First-principles data

Calculations on orthorhombic Ca2MnO4 (Pbam, orthorhombic) with MACE-MPA-0 (machine-learned potential) yield an average volume per atom of 12.1 Å³ per atom. Calculations on Al3B3N3Sb2P (P31m) with vdW-DF3-opt2 yield an average volume per atom of 13.5 Å³ per atom. With r²SCAN, we obtain for Sr7Ca3 (P-1) an average volume per atom of 52.3 Å³ per atom. Calculations on tetragonal CuAl2Se4 (I-42m, tetragonal) with SOGGA yield an average volume per atom of 22.2 Å³ per atom. Calculations on trigonal SnP2O6F2 (P-3, trigonal) with LDA yield an average volume per atom of 12.3 Å³ per atom. Calculations on orthorhombic CsRbNa2SeS (Imm2, orthorhombic) with GGA-PBEsol yield an average volume per atom of 30.0 Å³ per atom. Calculations on hexagonal Na3Ca3Sb2Bi (P-62m, hexagonal) with PET-OMAD-S+D3(BJ) (machine-learned potential) yield an average volume per atom of 26.8 Å³ per atom. With r²SCAN, we obtain for orthorhombic CeFeGe3 (Fmm2, orthorhombic) an average volume per atom of 18.0 Å³ per atom.